Simulation summary

When an O atom (bonded to 1 In and 2 Zn; 3.03 Å from the defect) at an O vacancy holding one H (charge +1; as H on metal; the missing O was bonded to 2 In and 1 Zn; nearest metals In at 2.1 Å, Zn at 2.5 Å, In at 2.6 Å, Zn at 2.9 Å and Zn at 3.7 Å) in low-density a-InGaZnO₄ (ρ = 4.75 g/cm³) is calculated with r²SCAN (remark: not checked against measurements; a learned potential made the glass; without the cell's charged background, about 0.2 eV higher per unit of positive charge; with the core hole its sign may differ), the O 1s binding energy shift in the initial-state approximation, relative to the O mean in the pristine film is -0.11 eV and the ΔE_B(O 1s, initial state) with respect to the same site in the defect-free cell is 0.33 eV. When an O atom (bonded to 2 In and 1 Ga; 3.76 Å from the defect) at interstitial H (charge -1; as H on metal; nearest metals Ga at 1.8 Å, Zn at 1.9 Å, In at 2.0 Å, Ga at 3.3 Å and Zn at 3.7 Å) in a-InGaZnO (In:Ga:Zn = 2:2:1) is calculated with r²SCAN (remark: not checked against measurements; a learned potential made the glass; usually not the lowest form at this charge; without the cell's charged background, about 0.2 eV higher per unit of positive charge; with the core hole its sign may differ), the O 1s binding energy shift in the initial-state approximation, relative to the O mean in the pristine film is 0.27 eV and the ΔE_B(O 1s, initial state) with respect to the same site in the defect-free cell is -0.01 eV.